Calculated properties

We ran PET-OMat-S (machine-learned potential) on Co$_{4}$Ti$_{3}$Mn (space group Im$\bar{3}$m) and found that its lowest optical phonon at the zone centre (negative if imaginary) is 127.5 cm⁻¹.
When CaRh$_{2}$TlGe (space group I4mm) (at 5 GPa) is calculated with HSE12s, the volume is 19.1 Å³/atom.
When CaYC$_{4}$ (space group Cmmm) is calculated with r²SCAN, the density of states within about 0.2 eV of the Fermi level is 0.147 states/eV per atom.
When NaLiBe$_{2}$As$_{2}$ (space group P$\bar{3}$m1) is calculated with PET-OMAD-S (machine-learned potential), the shear modulus (Hill average) is 37.09 GPa, the Young's modulus (Hill average) is 89.22 GPa, the elastic constant C11 is 167.1 GPa, the elastic constant C12 is 40.38 GPa, the elastic constant C13 is 12.02 GPa and the elastic constant C33 is 57.11 GPa.
When SnSSe (space group P21/m) is calculated with r2SCAN+rVV10, the formation energy is -0.52 eV/atom.
We ran GGA-PBEsol on LaTiPt$_{2}$Zn (space group I$\bar{4}$m2) (+1.5% biaxial strain in the (100) plane) (remark: without LO-TO splitting) and found that its highest zone-center phonon frequency is 230 cm-1.
We ran HSE06 on Ag$_{4}$SnSb (space group P4/mmm) (+1% biaxial strain in the (110) plane) (remark: doubtful: the k-mesh, or the interpolation on it, may be too coarse) and found that its energy relative to the unstrained cell is 0.104 meV/atom and its mean in-plane stress, positive in tension is 0.076 GPa.
When NaGeNO (space group Pmmn) is calculated with GGA-PBEsol (remark: without LO-TO splitting), the highest zone-center phonon frequency is 666 cm-1.
We ran optB88-vdW on Rh$_{2}$AgIn (space group P4/mmm) and found that its calculated band gap is 0.00 eV.
We ran LDA on AgLa$_{2}$Y (space group P4mm) (on the lattice of MgLa2Y) and found that its density of states within about 0.2 eV of the Fermi level is 1.369 states/eV per atom and its mean Fermi velocity is 2.950 10⁵ m/s.
When Co$_{6}$Zn$_{3}$Si$_{2}$Ge (space group Cmmm) (+1% biaxial strain in the (001) plane) is calculated with r²SCAN, the density of states within about 0.4 eV of the Fermi level is 0.536 states/eV per atom, the energy relative to the unstrained cell is 1.051 meV/atom and the mean in-plane stress, positive in tension is 2.077 GPa.
When MoIr5 (space group Cmmm) is calculated with MACE-MPA-0 (machine-learned potential), the formation energy is -0.19 eV/atom.